reaction SiF3-Si(OH)3 + F⁻ (Si-Si cleavage, aqueous, Si cluster model), 3 additional explicit water molecules, 1 M etchant, associative mechanism by ωB97M-V/SMD//B3LYP-D4 (remark: this method missed its lab check; the change with temperature is unreliable) => Gibbs free energy barrier at 80 °C (largest rise from the reactants or any preceding minimum) 90.9 kJ mol⁻¹, log10 of the per-bond transition state theory rate in s⁻¹ at 80 °C in 1 M etchant -0.6
H2PO4⁻-mediated cleavage of the Si–O bond of Si(OH)2-O in cyclic Si(OH)2O(SiH2O)2, a molecular model of strained SiO2, in water, 3 additional explicit water molecules, 1 M etchant, associative mechanism by ωB97M-V/SMD//B3LYP-D4 (remark: this method missed its lab check; the change with temperature is unreliable) => Gibbs free energy barrier at 80 °C (largest rise from the reactants or any preceding minimum) 71.1 kJ mol⁻¹, log10 of the per-bond transition state theory rate in s⁻¹ at 80 °C in 1 M etchant 2.4, Gibbs free energy barrier at 160 °C (largest rise from the reactants or any preceding minimum) 87.9 kJ mol⁻¹, log10 of the per-bond transition state theory rate in s⁻¹ at 160 °C in 1 M etchant 2.4
the aqueous cleavage of the Si-O bond of Si(OH)3-OB(OH)2 (a cluster model of borosilicate glass) by HF with H3PO4, 3 further explicit waters, etchant at 1 mol/L, its parts already together, associative path by ωB97M-V/SMD//B3LYP-D4 (remark: this method missed its lab check; the change with temperature is unreliable) => Gibbs free energy barrier at 80 °C (largest rise from the reactants or any preceding minimum) 75.6 kJ mol⁻¹, lg(k/s⁻¹) per bond from Eyring theory at 80 °C and c(preassociated etchant) = 1 mol/L 1.7, Gibbs free energy barrier at 160 °C (largest rise from the reactants or any preceding minimum) 92.7 kJ mol⁻¹, lg(k/s⁻¹) per bond from Eyring theory at 160 °C and c(preassociated etchant) = 1 mol/L 1.8
aqueous PAA + HF oxidation of the Si–Ge bond of SiH(GeH3)(OH)–GeH3, a SiGe cluster model, 1 mol dm⁻³ preassociated etchant, 3 further water molecules treated explicitly, oxidation in more than one elementary step by ωB97M-V/SMD//B3LYP-D4 (remark: this method missed its lab check; the change with temperature is unreliable; ωB97M-V's barriers for Ge and SiGe are far above those from measured etch rates) => Gibbs free energy barrier at 80 °C (largest rise from the reactants or any preceding minimum) 92.7 kJ mol⁻¹, lg(k/s⁻¹) per bond from Eyring theory at 80 °C and c(preassociated etchant) = 1 mol/L -0.8
Si-Ge oxidation reaction of SiF3-Ge(SiH3)3 (a molecular model of SiGe) with aqueous peroxyacetic acid, explicit solvation by 3 extra waters, 1 molar etchant, oxidation in more than one elementary step by ωB97M-V/SMD//B3LYP-D4 (remark: this method missed its lab check; the change with temperature is unreliable; ωB97M-V's barriers for Ge and SiGe are far above those from measured etch rates) => Gibbs free energy barrier at 80 °C (largest rise from the reactants or any preceding minimum) 53.0 kJ mol⁻¹, log10 of the per-bond transition state theory rate in s⁻¹ at 80 °C in 1 M etchant 5.0
cleavage of the Si–H bond in the Si(GeH3)3–H cluster model of SiGe by NH2O⁻ in aqueous solution, 3 additional explicit water molecules, 1 M etchant, associative mechanism by ωB97M-V/SMD//B3LYP-D4 (remark: this method missed its lab check; the change with temperature is unreliable) => Gibbs free energy barrier at 80 °C (largest rise from the reactants or any preceding minimum) 84.9 kJ mol⁻¹, log10 of the per-bond transition state theory rate in s⁻¹ at 80 °C in 1 M etchant 0.3
the aqueous cleavage of the Si-O bond of Si(OSiH3)(OH)2-OSiH3 (a cluster model of SiO2) by water, 1 further explicit water, in pure water, associative path by ωB97M-V/SMD//B3LYP-D4 (remark: this method missed its lab check; the change with temperature is unreliable) => Gibbs free energy barrier at 80 °C (largest rise from the reactants or any preceding minimum) 122.5 kJ mol⁻¹, log10(k_Eyring/s⁻¹) per bond at 80 °C in pure water -5.2, Gibbs free energy barrier at 160 °C (largest rise from the reactants or any preceding minimum) 137.1 kJ mol⁻¹, log10(k_Eyring/s⁻¹) per bond at 160 °C in pure water -3.6
aqueous H2O2–HCl oxidation of the Ge–H bond of GeH(SiH3)2–H as a molecular model of SiGe, 3 extra explicit H2O, preassociated etchant at 1 mol/L, concerted oxidation by ωB97M-V/SMD//B3LYP-D4 (remark: this method missed its lab check; the change with temperature is unreliable; B3LYP-D4 and ωB97M-V disagree, so the saddle may be misplaced; ωB97M-V's barriers for Ge and SiGe are far above those from measured etch rates) => Gibbs free energy barrier at 80 °C (largest rise from the reactants or any preceding minimum) 138.3 kJ mol⁻¹, lg(k/s⁻¹) per bond from Eyring theory at 80 °C and c(preassociated etchant) = 1 mol/L -7.6
reaction of Ge(OH)3–SiH3 (model compound for SiGe) with HF and the H3O⁺ ion that cleaves the Ge–Si linkage in water, 3 more waters included explicitly, 1 mol dm⁻³ etchant with its components already associated, proceeds associatively by ωB97M-V/SMD//B3LYP-D4 (remark: this method missed its lab check; the change with temperature is unreliable; ωB97M-V's barriers for Ge and SiGe are far above those from measured etch rates) => ΔG‡(80 °C, largest rise from reactants or any earlier minimum, incl. off-path) 204.2 kJ mol⁻¹, lg(k/s⁻¹) per bond from Eyring theory at 80 °C and c(preassociated etchant) = 1 mol/L -17.3
attack of aqueous F⁻, accompanied by NH4⁺, on SiGe (modeled by the SiH(GeH3)(OH)-GeH3 cluster) with rupture of the Si–Ge bond, 3 more waters included explicitly, 1 mol dm⁻³ etchant with its components already associated, proceeds associatively by ωB97M-V/SMD//B3LYP-D4 (remark: this method missed its lab check; the change with temperature is unreliable; ωB97M-V's barriers for Ge and SiGe are far above those from measured etch rates) => Gibbs free energy barrier at 80 °C (largest rise from the reactants or any preceding minimum) 50.5 kJ mol⁻¹, lg(k/s⁻¹) per bond from Eyring theory at 80 °C and c(preassociated etchant) = 1 mol/L 5.4
aqueous oxidation of the Si-P bond of Si(OH)3-PH2 (a cluster model of phosphorus-doped silicon) by peracetic acid, explicit solvation by 3 extra waters, 1 molar etchant, oxidation in more than one elementary step by ωB97M-V/SMD//B3LYP-D4 (remark: this method missed its lab check; the change with temperature is unreliable; B3LYP-D4 and ωB97M-V disagree, so the saddle may be misplaced) => Gibbs free energy barrier at 80 °C (largest rise from the reactants or any preceding minimum) 98.3 kJ mol⁻¹, log10 of the per-bond transition state theory rate in s⁻¹ at 80 °C in 1 M etchant -1.7
the aqueous cleavage of the Si-O bond of Si(CH3)(OH)2-OSiH3 (a cluster model of a low-k organosilicate) by HF2⁻, 4 further explicit waters, etchant at 1 mol/L, associative path by ωB97M-V/SMD//B3LYP-D4 (remark: this method missed its lab check; the change with temperature is unreliable) => Gibbs free energy barrier at 80 °C (largest rise from the reactants or any preceding minimum) 68.9 kJ mol⁻¹, log10 of the per-bond transition state theory rate in s⁻¹ at 80 °C in 1 M etchant 2.7
the aqueous oxidation of the Si-H bond of SiH3-H by H2O2 with F⁻, 3 further explicit waters, etchant at 1 mol/L, its parts already together, multistep oxidation by ωB97M-V/SMD//B3LYP-D4 (remark: this method missed its lab check; the change with temperature is unreliable) => Gibbs free energy barrier at 80 °C (largest rise from the reactants or any preceding minimum) 131.2 kJ mol⁻¹, lg(k/s⁻¹) per bond from Eyring theory at 80 °C and c(preassociated etchant) = 1 mol/L -6.5
aqueous-phase oxidation of GeH2(OH)-TeGeH3 (a model cluster for GeTe) with Br2 at the Ge-Te bond, explicit solvation by 3 extra waters, 1 molar etchant, oxidation in more than one elementary step by ωB97M-V/SMD//B3LYP-D4 (remark: this method missed its lab check; the change with temperature is unreliable) => Gibbs free energy barrier at 80 °C (largest rise from the reactants or any preceding minimum) 40.0 kJ mol⁻¹, log10 of the per-bond transition state theory rate in s⁻¹ at 80 °C in 1 M etchant 6.9
aqueous oxidation of the Ge-H bond of GeH2(GeH3)-H (a cluster model of germanium) by H2O2 with F⁻, 3 extra explicit H2O, preassociated etchant at 1 mol/L, concerted oxidation by ωB97M-V/SMD//B3LYP-D4 (remark: this method missed its lab check; the change with temperature is unreliable; B3LYP-D4 and ωB97M-V disagree, so the saddle may be misplaced; probably too high, as this functional overestimates saddles with a long O-O bond; ωB97M-V's barriers for Ge and SiGe are far above those from measured etch rates) => Gibbs free energy barrier at 80 °C (largest rise from the reactants or any preceding minimum) 175.8 kJ mol⁻¹, lg(k/s⁻¹) per bond from Eyring theory at 80 °C and c(preassociated etchant) = 1 mol/L -13.1
Si-C scission of SiF3-CH2NH2 by F⁻ in water, modelling a low-k film before or after plasma exposure, 3 additional explicit water molecules, 1 M etchant, associative mechanism by ωB97M-V/SMD//B3LYP-D4 (remark: this method missed its lab check; the change with temperature is unreliable) => Gibbs free energy barrier at 80 °C (largest rise from the reactants or any preceding minimum) 112.9 kJ mol⁻¹, log10 of the per-bond transition state theory rate in s⁻¹ at 80 °C in 1 M etchant -3.8
OH⁻-mediated Si–N bond breaking with N(CH3)4⁺ participation in the SiCN model compound Si(CH3)(NH2)2-NHSiH3 in water, 3 more waters included explicitly, 1 mol dm⁻³ etchant with its components already associated, proceeds associatively by ωB97M-V/SMD//B3LYP-D4 (remark: this method missed its lab check; the change with temperature is unreliable; ωB97M-V's Si-N barriers are far below those from measured etch rates) => Gibbs free energy barrier at 80 °C (largest rise from the reactants or any preceding minimum) 82.9 kJ mol⁻¹, lg(k/s⁻¹) per bond from Eyring theory at 80 °C and c(preassociated etchant) = 1 mol/L 0.6
the aqueous cleavage of the Si-Si bond of SiF-Si at a corner of a ten-atom cage cut from silicon and capped with H, as on a (111) face (a cluster model of silicon) by water (helped by H3PO4), 3 further explicit waters, etchant at 1 mol/L, associative path by ωB97M-V/SMD//B3LYP-D4 (remark: this method missed its lab check; the change with temperature is unreliable) => Gibbs free energy barrier at 80 °C (largest rise from the reactants or any preceding minimum) 118.7 kJ mol⁻¹, log10 of the per-bond transition state theory rate in s⁻¹ at 80 °C in 1 M etchant -4.7, Gibbs free energy barrier at 160 °C (largest rise from the reactants or any preceding minimum) 135.9 kJ mol⁻¹, log10 of the per-bond transition state theory rate in s⁻¹ at 160 °C in 1 M etchant -3.4
H2SO4-induced splitting of In(OH)2(H2O)-OIn(OH)2(H2O) (In2O3 model cluster) at its In–O bond under aqueous conditions, extra explicit H2O: 3, etchant: 1 mol/L, preassociated, pathway: metal binds incoming ligand first by ωB97M-V/SMD//B3LYP-D4 (remark: this method missed its lab check; the change with temperature is unreliable; the metal has fewer neighbors than in many solids, so may react far more easily than its film; the metal may hold too few waters; ωB97M-V's barriers on metals are below measured ones; forms with a further bridge, which can be much lower, were left out) => Gibbs free energy barrier at 80 °C (largest rise from the reactants or any preceding minimum) 53.2 kJ mol⁻¹, lg(k/s⁻¹) per bond from Eyring theory at 80 °C and c(preassociated etchant) = 1 mol/L 5.0, Gibbs free energy barrier at 160 °C (largest rise from the reactants or any preceding minimum) 53.7 kJ mol⁻¹, lg(k/s⁻¹) per bond from Eyring theory at 160 °C and c(preassociated etchant) = 1 mol/L 6.5
the aqueous oxidation of the Si-Si bond of SiH2F-SiH3 (a cluster model of silicon) by H2O2 with NH3, 3 further explicit waters, etchant at 1 mol/L, its parts already together, multistep oxidation by ωB97M-V/SMD//B3LYP-D4 (remark: this method missed its lab check; the change with temperature is unreliable) => Gibbs free energy barrier at 80 °C (largest rise from the reactants or any preceding minimum) 42.5 kJ mol⁻¹, lg(k/s⁻¹) per bond from Eyring theory at 80 °C and c(preassociated etchant) = 1 mol/L 6.6
Si-N cleavage reaction in silicon nitride wet etching by aqueous H2PO4⁻ (model cluster Si(NH2)F2-N(SiH3)2), 3 additional explicit water molecules, 1 M etchant, associative mechanism by ωB97M-V/SMD//B3LYP-D4 (remark: this method missed its lab check; the change with temperature is unreliable; rough, as its top isn't a saddle; ωB97M-V's Si-N barriers are far below those from measured etch rates) => Gibbs free energy barrier at 80 °C (largest rise from the reactants or any preceding minimum) 40.6 kJ mol⁻¹, log10 of the per-bond transition state theory rate in s⁻¹ at 80 °C in 1 M etchant 6.9, Gibbs free energy barrier at 160 °C (largest rise from the reactants or any preceding minimum) 56.0 kJ mol⁻¹, log10 of the per-bond transition state theory rate in s⁻¹ at 160 °C in 1 M etchant 6.2
Si-O bond breaking by H2O, with assistance from H3PO4, in the water-solvated Si(OH)3-OSi(OH)2F cluster model of SiO2, 3 additional explicit water molecules, 1 M etchant, associative mechanism by ωB97M-V/SMD//B3LYP-D4 (remark: this method missed its lab check; the change with temperature is unreliable) => Gibbs free energy barrier at 80 °C (largest rise from the reactants or any preceding minimum) 79.7 kJ mol⁻¹, log10 of the per-bond transition state theory rate in s⁻¹ at 80 °C in 1 M etchant 1.1, Gibbs free energy barrier at 160 °C (largest rise from the reactants or any preceding minimum) 98.5 kJ mol⁻¹, log10 of the per-bond transition state theory rate in s⁻¹ at 160 °C in 1 M etchant 1.1
the aqueous cleavage of the Si-Si bond of Si(OH)3-SiF3 (a cluster model of silicon) by water, 3 further explicit waters, in pure water, associative path by ωB97M-V/SMD//B3LYP-D4 (remark: this method missed its lab check; the change with temperature is unreliable) => Gibbs free energy barrier at 80 °C (largest rise from the reactants or any preceding minimum) 59.5 kJ mol⁻¹, log10(k_Eyring/s⁻¹) per bond at 80 °C in pure water 4.1, Gibbs free energy barrier at 160 °C (largest rise from the reactants or any preceding minimum) 72.5 kJ mol⁻¹, log10(k_Eyring/s⁻¹) per bond at 160 °C in pure water 4.2
aqueous cleavage of the Zn-O bond of Zn(OH)(H2O)2-OSn(OH)3 (a cluster model of an oxide of In, Ga, Zn or Sn, such as IGZO or ITO) by water, +3 explicit H2O, pure H2O, hydrolysis by ωB97M-V/SMD//B3LYP-D4 (remark: this method missed its lab check; the change with temperature is unreliable; the metal has fewer neighbors than in many solids, so may react far more easily than its film; the metal may hold too few waters; ωB97M-V's barriers on metals are below measured ones; forms with a further bridge, which can be much lower, were left out) => Gibbs free energy barrier at 80 °C (largest rise from the reactants or any preceding minimum) 32.4 kJ mol⁻¹, log10(k_Eyring/s⁻¹) per bond at 80 °C in pure water 8.1, Gibbs free energy barrier at 160 °C (largest rise from the reactants or any preceding minimum) 32.2 kJ mol⁻¹, log10(k_Eyring/s⁻¹) per bond at 160 °C in pure water 9.1